According to r²SCAN, TiPd2Au (P4/mmm) has a real dielectric function ε_1(633 nm) of 13 and a dielectric loss factor ε″ at 633 nm wavelength of 30. At the r²SCAN level, Y2Mg3Ni2 (C2/m) shows a real dielectric function ε_1(633 nm) of -7.0 and a dielectric loss factor ε″ at 633 nm wavelength of 14. According to r²SCAN, ZrPt5As (P4/mmm) has a real dielectric function ε_1(633 nm) of 14 and a dielectric loss factor ε″ at 633 nm wavelength of 29. According to r²SCAN, Sc2CoAuGa4 (Amm2) has a real dielectric function ε_1(633 nm) of 2.2 and a dielectric loss factor ε″ at 633 nm wavelength of 23. At the r²SCAN level, Ruddlesden–Popper Sr4Ru3O10 (Cmce) shows a real dielectric function ε_1(633 nm) of 3.6 and a dielectric loss factor ε″ at 633 nm wavelength of 2.7. According to r²SCAN, ordered Zr0.6Ti0.4 (C2/c) has a real dielectric function ε_1(633 nm) of -2.9 and a dielectric loss factor ε″ at 633 nm wavelength of 28. According to r²SCAN, Ti2Si2AsSe (P4mm) has a real dielectric function ε_1(633 nm) of 14 and a dielectric loss factor ε″ at 633 nm wavelength of 20. According to r²SCAN, Mg4Au3Zn (P4/mmm) has a real dielectric function ε_1(633 nm) of -32 and a dielectric loss factor ε″ at 633 nm wavelength of 12. According to r²SCAN, BaMg5Pd2 (Immm) has a real dielectric function ε_1(633 nm) of -14 and a dielectric loss factor ε″ at 633 nm wavelength of 8.0. At the r²SCAN level, Sc4Se3S2 (C2/m) shows a real dielectric function ε_1(633 nm) of 2.9 and a dielectric loss factor ε″ at 633 nm wavelength of 1.5. According to r2SCAN+rVV10, GaSnSe2 (I4/mcm) has a real dielectric function ε_1(633 nm) of 7.3 and a dielectric loss factor ε″ at 633 nm wavelength of 2.6. At the r²SCAN level, Zr6VGa2 (P-62m) shows a real dielectric function ε_1(633 nm) of -1.7 and a dielectric loss factor ε″ at 633 nm wavelength of 22.